DFT results

substitutional Al on an Ga site with added H near the amorphous Al2O3/amorphous InGaZnO4 interface, 2.6 Å deep in a-InGaZnO4, measured from interface 2 by HSE (remark: one site in one model; shallow levels aren't counted) → stable charge across the gap of amorphous InGaZnO4 1 e